Calculations on rhombohedral double perovskite Ba₂BiTaO₆ (-3% biaxial strain in the (0001) plane, other dimensions held) with r2SCAN yield a CBM effective mass of 0.51 m_0. Calculations on hexagonal-diamond Ge (+2.4% biaxial strain in the (10-10) plane) with PBE yield an E_strained − E_unstrained of 12.03 meV/atom and an average of the two in-plane principal stresses (tension taken as positive) of 3.173 GPa. Calculations on sodium niobium oxide (NaNbO₂) [P6₃/mmc, hexagonal] with GW (G0W0@PBE) yield a calculated lowest direct bandgap of 2.464 eV. Experiment gives CoGe (Ni3Sn4 type, C2/m) a density of 8.24 g/cm³ (pycnometric). With PBEsol, we obtain for cobalt germanide (CoGe) [R3̄m, rhombohedral] a density of 8.896 g/cm3, a mean nearest-neighbor separation of 2.429 angstrom, a cell length a of 2.794 angstrom, a c-axis lattice parameter of 10.90 angstrom and an average Ge-site bond length (12 nearest neighbors) of 2.612 angstrom.